DFT results

When LiLuI4 (space group P2/c) is calculated with r2SCAN+rVV10, the volume is 35.7 Å³/atom.